DFT results

r2SCAN meta-GGA predicts that an O vacancy holding two H in amorphous InGaZnO4 (cooled at 3 K/ps) (mean over sites) (remark: a learned potential made the glass; not checked against measurements; the RPA puts such levels lower in energy) has a transition level ε(+2/0) measured down from the CBM of -0.72 eV and a trap depth below E_C of the (+2/0) level, after any downhill migration hop in each charge state of -0.67 eV.